With r2SCAN+U, we obtain for Cu$_3$NiO$_5$ (C2/c, monoclinic) a density ρ of 5.94 g/cc and an energy relative to the most stable decomposition products of 16 meV per atom.
With r2SCAN, we obtain for W$_6$Ge (P4/nmm, tetragonal) a density ρ of 17.77 g/cc, an energy relative to the most stable decomposition products of 36 meV per atom, a cohesive energy per atom of 7.35 eV atom⁻¹ and a Fermi-level density of states of 0.36 per eV per atom.
Calculations on Na4WSe4S (P-1) with r2SCAN yield a density ρ of 3.62 g/cc, an energy relative to the most stable decomposition products of 56 meV per atom and a cohesive energy per atom of 3.48 eV atom⁻¹.
With r2SCAN, we obtain for DyMo$_2$Fe$_{10}$ (Immm, orthorhombic) a density ρ of 8.57 g/cc, an energy relative to the most stable decomposition products of 63 meV per atom and a Fermi-level density of states of 0.58 per eV per atom. Experiment gives DyMo2Fe10 (ThMn12 type, I4/mmm) a density of 8.6822 g/cm³ (theoretical density from lattice constants).